Calculated properties

Within r2SCAN, Y3GeO2 (space group Immm) is found to have a DOS at E_F of 0.37 per eV per atom. Within r2SCAN, Rh2CoGe4 (space group C2/m) is found to have a DOS at E_F of 0.36 per eV per atom.